* Hf2Ni3As3(101) surface (space group Pnma, no. 62), ISPIN = 1: DFT (r2SCAN) (remark: perhaps lowered by a distortion) surface energy 1.49 J/m2
* Be4Te3Se (space group I-42m), temperature: 300: derived from AMSET without the carriers' screening of phonons (r2SCAN's bands fitted to HSE06's, with spin-orbit coupling), and from the phonons' Boltzmann equation (r2SCAN+rVV10) peak figure of merit with electrons at 900 K for the lattice scaled from 300 K 0.205
* CrZrSbO6 (space group P42nm): HSE06, on the structure from r2SCAN+U electronic permittivity 4.35
* TlSn2Te3 (space group P-3m1): r2SCAN+rVV10 formation energy -0.30 eV/atom
* Ca2Ta2O7 (space group Fd-3m, no. 227): DFT (r2SCAN) net magnetic moment 0.00 μB/atom
* TiTe3 (space group P2_1/m, no. 11): rev-vdW-DF2 density 6.64 g/cm³, energy above competing phases 26 meV/atom, states at Fermi level 0.39 per eV per atom
* Zr3In (space group Pm-3m, no. 221): DFT (r2SCAN) bulk modulus 100 GPa
* antiperovskite Co3SnC: DFT (r2SCAN) formation energy 0.15 eV/atom
* alpha-ThSi2-type LaGe2: DFT (r2SCAN) least Grüneisen parameter of a zone-centre line above 50 cm⁻¹ 0.11, highest zone-centre line's Grüneisen parameter 1.21, highest zone-centre line's slope with pressure 3.57 cm⁻¹ per GPa, highest vibration at Γ, without the longitudinal shift 204 cm⁻¹, highest Raman-active line's slope with pressure 3.57 cm⁻¹ per GPa, bulk modulus under hydrostatic pressure 69 GPa
* Ta5W2 (space group R-3m, no. 166): DFT (r2SCAN) ratio of the second-greatest to the greatest of the three principal plasma energies 1, share of sunlight that a flat surface absorbs 35 %, transmittance of daylight through a film 10 nm thick 26 %, plasmonic quality −ε1/ε2 at 633 nm 0.00, reflectance at 633 nm 49 %, contrast of the reflectance between polarisations at 633 nm 2 points
* Zr2Se3S3 (space group Pm): r2SCAN+rVV10 density 4.67 g/cm³, energy above competing phases 50 meV/atom, cohesive energy 4.97 eV/atom
* Fe6Ga2B (space group P-62m, no. 189): phonons alone in PBEsol, with the spins held in order, at 300 K phonon-limited mean free path of electrons at 300 K 9.0 nm, phonon-limited resistivity at 300 K 20.71 μΩ cm
* MgZrF6 (space group P312, no. 149): hybrid DFT (HSE06) computed band gap 8.84 eV
* Y4ZnGa3 (space group Imm2, no. 44), gap: HSE06, wavelength: 365, period: 100, width: 30, height: 150: r2SCAN, with independent particles film's refractive index n at 365 nm 2.30, film's extinction coefficient k at 365 nm 1.50
* Er2Si4CN6 (space group P2_1/c, no. 14): DFT (r2SCAN) formation energy -1.43 eV/atom
* Cu2InGaTe4 (space group I-4, no. 82): DFT (r2SCAN) density 5.92 g/cm³, energy above competing phases 4 meV/atom, cohesive energy 3.11 eV/atom